Computed values

- ZrO₂(-111) (monoclinic, hydroxylated, bridging OH at 4.5 nm⁻²), Cl atom (in Cl4Ta; bonded to Ta; accepting an H bond from O) of the adsorbed product of the step O-H* + TaCl5 → O-TaCl4* + HCl, at a coverage of 0.75/nm²: HSE06 ΔSCF on r²SCAN+rVV10 geometries (remark: its lab check passed, but had no case like this; the product may have lower forms) Cl 2p3/2 BE (vs. E_vac of the adsorbate-free surface, one-point calibration to experiment) 203.59 eV
- bare, unpassivated (001) surface of the C54 polymorph of TiSi₂, N atom (in C2H6N; bonded to 2 C, and to Ti of the surface) of reacted ZrCp(NMe2)3 (split into C9H17N2Zr (on Si and Ti) and C2H6N (on Ti)), at a coverage of 0.64/nm²: PBEsol ΔSCF on r²SCAN+rVV10 geometries (remark: its lab check passed, but had no case like this; the thin slab distorts; the surface is metastable, as it has a lower form; other products may be lower) N 1s binding energy (referenced to the Fermi level, calibrated to one measured line) 398.02 eV
- Rh(C₂H₄)₂(acac) adsorbed on Rh(111) precovered with 5.7 NH per nm², 1.57 nm² cell, acac: acetylacetonate: optB88-vdW//rev-vdW-DF2 (remark: the same calculation in rev-vdW-DF2 missed its lab check on clean surfaces; it may split as it lands; it binds differently on the clean surface) ΔΔE_ads vs. clean surface (positive = weaker binding) 1.06 eV
- amorphous In-Ga-Zn-O (In:Ga:Zn = 3:2:1), H atom (of a hydroxyl; nearest O at 0.980 and 1.83 Å; its O has Zn at 2.00 Å (which has 4 O), In at 2.26 Å (5 O), In at 2.34 Å (6 O)) at interstitial H (charge -1; as a hydroxyl; nearest metals In at 2.4 Å, Zn at 2.4 Å, In at 2.5 Å, Ga at 2.6 Å and In at 3.1 Å): HSE06 on r²SCAN geometries (remark: such values missed their lab check, which had only other elements; a learned potential made the glass; metals trap two of the electrons, and in HSE06 such forms are almost never as stable as charge +1) C_Q (e²qQ/h) of ²H 0.251 MHz, asymmetry η_Q of the quadrupole coupling tensor 0.04
- monoclinic (P21/c) HfO2 with La on 6.25% of the cation sites and compensating vacancies on 1.56% of the O sites, clamped to the polar phase's (001) plane at +2% biaxial strain, in its own lowest orientation, one quasi-random Hf30La2O63 cell: r²SCAN+rVV10 σ_in-plane, mean (+ tensile, − compressive) -0.4 GPa
- amorphous In-Ga-Zn-O (In:Ga:Zn = 1:2:1), O atom (bonded to 2 Ga and 1 Zn; 3.79 Å from the defect) at an O vacancy (charge +2; the missing O was bonded to 2 In, 1 Ga and 1 Zn; nearest metals Ga at 2.1 Å, In at 2.3 Å, Zn at 2.6 Å, In at 3.1 Å and Zn at 3.3 Å): r2SCAN (remark: not checked against measurements; a learned potential made the glass; without the cell's charged background, about 0.2 eV higher per unit of positive charge; with the core hole its sign may differ) O 1s BE shift (initial state only) vs. mean O BE of the defect-free film -0.15 eV, initial-state O 1s core-level shift (CLS) from the same atom's binding energy in the pristine structure -0.10 eV
- P42/nmc-phase Hf₀.₂₅Zr₀.₇₅O₂ whose cation sites are 6.25% Ba and whose O sites are 3.12% vacant, the vacancies compensating the dopant, fully relaxed Zr₂₃Hf₇Ba₂O₆₂ supercell, one special quasi-random structure: r²SCAN+rVV10 (remark: the tetragonal cell is distorted, and is tetragonal only on average) mean Ba charge state from Bader partitioning, positive for electron loss 1.54 e
- single Ni atom adsorbed on Ir(100): transition-state theory on PBEsol with r²SCAN+rVV10's prefactor (remark: the same calculation in r2SCAN+rVV10 missed its lab check on barriers; functionals disagree on its spin; the prefactor is assumed, and may be tenfold off) site-exchange rate per path with a top-layer atom, 25 °C 1.8e-12 s⁻¹, site-exchange rate per path with a top-layer atom, 100 °C 1.4e-07 s⁻¹, site-exchange rate per path with a top-layer atom, 250 °C 0.052 s⁻¹, site-exchange rate per path with a top-layer atom, 400 °C 64 s⁻¹
- zinc-blende Si₀.₅Ge₀.₅ (F-43m, no. 216), platinum at the silicon position (Pt_{Si}), an ordered alloy, charge +1, spin 1/2, about C3v symmetry, nucleus: Si with 4 Ge at 2.40 Å, 7.92 Å from the atom with the most spin, mean of 3 alike: DD-PBE0 on HSE06 geometries (remark: sensitive to the k-mesh) atomic spin population (Voronoi partitioning) 0.009 electrons
- cubic intermetallic AuAl₂ (Fm-3m, no. 225), silicon at the aluminum position (Si_{Al}): RPBE on r²SCAN geometries (remark: not checked against measurements) solution energy of Si relative to bulk Si and bulk Al 0.94 eV
- Si₂N dangling-bond center near the Si(001)–Si₃N₄ interface after F addition, a-Si₃N₄ side of interface 2, d = 4.1 Å: HSE06 (remark: one site in one model; shallow levels aren't counted; a lower structure may be missing) stable charge q for E_V ≤ E_F ≤ E_C of Si 0.00 e
- an adlayer of N(CH3)2 on Al-terminated NiAl(100), 1.0 nm² cell: optB88-vdW//rev-vdW-DF2 (remark: not checked against measurements; a forced packing, past saturation) E_f/adsorbate (mean) at 7.0 per nm², gas references CH₄, NH₃ and H₂ 1.68 eV